DFT results

Q: What does HSE (32% exact exchange) give for Sn in Al27Ga21N48 at +1% strain?
A: The energy referenced to the fully relaxed bulk binaries is 8 meV per cation.